GGA-PBEsol run on molybdenum substituted for aluminum at the coincidence interface of RuAl(110) and oxygen-terminated alpha-quartz SiO2(0001), 1.26 nm² of interface per solute atom, surface cell ratio 10:6, relative rotation 0°, residual SiO2 strain 1.1% / -1% (remark: not checked against measurements; an idealized interface, with no sites tried inside the SiO2; the partner has distorted; the interface was relaxed in a higher electronic state) finished: ΔE_seg for the lowest-energy segregation site, bulk RuAl substitutional reference (negative = attractive) = 0.41 eV
r²SCAN run on Mn-for-Ru substitution at the Σ5 (210)[001] symmetric tilt grain boundary in RuAl of CsCl type, one solute per 1.19 nm² of GB, occupying the Ru site that is most compressed (remark: not checked against measurements) finished: solute segregation energy, referenced to a substitutional site in bulk RuAl (negative values favour segregation) = 0.26 eV